{"compound": "amorphous ternary oxide containing gallium and zinc in a mole ratio of 1 to 1", "system": "O atom (bonded to 1 Ga and 2 Zn; 3.22 Å from the defect) at an O vacancy (charge +2; the missing O was bonded to 2 Ga and 1 Zn; nearest metals Ga at 1.8 Å, Zn at 2.5 Å, Ga at 2.6 Å, Ga at 2.7 Å and Ga at 3.4 Å)", "method": "r²SCAN", "remark": "such values missed their lab check; a learned potential made the glass; includes a lasting rearrangement of the glass", "quadrupole coupling C_Q of ¹⁷O [MHz]": 5.23, "field-gradient asymmetry η": 0.75}
{"compound": "hydroxylated m-ZrO2(-111) slab with 4.5 bridge-bonded OH per nm² of surface", "system": "O atom (bonded to C, and to Zr of the surface) of intact adsorbed acetone, coverage = 0.75/nm2", "method": "HSE06 ΔSCF on r²SCAN+rVV10 geometries", "remark": "its lab check passed, but had no case like this; a bond of the surface opens", "core-level O 1s binding energy (from the vacuum level of the adsorbate-free surface, calibrated to one measured line) [eV]": 535.22, "core-level O 1s binding-energy shift (relative to the substrate's own line) [eV]": 0.59}
{"compound": "the reaction 5 Ti(CH3CH(CH3)O)4(g) + 3 SiH4(g) → Ti5Si3(s) + 20 CH3C(CH3)O(g) + 16 H2(g)", "method": "RPBE//rev-vdW-DF2", "remark": "this method missed its lab check, putting depositions too far uphill", "electronic reaction energy [eV]": 23.74, "reaction free energy with each gas at 1 bar (200 °C) [eV]": -0.10, "reaction free energy with each gas at 1 bar (300 °C) [eV]": -4.30, "reaction free energy with each gas at 1 bar (400 °C) [eV]": -8.51}
{"compound": "reactant complex of the gas-phase protolysis Al(CH3CH(CH3)O)(CH3)2 + HBr → Al(CH3)2Br + CH3CH(CH3)OH", "system": "calculated as a singlet", "method": "ωB97X-D3(BJ)", "Al-O distance (bond that the reaction breaks) [Å]": 1.72, "Al-O Mayer bond order (bond that the reaction breaks)": 1.00, "H-Br distance (bond that the reaction breaks) [Å]": 1.47, "H-Br Mayer bond order (bond that the reaction breaks)": 0.88, "Al-Br distance (bond that the reaction forms) [Å]": 4.22, "Al-Br Mayer bond order (bond that the reaction forms)": 0.00}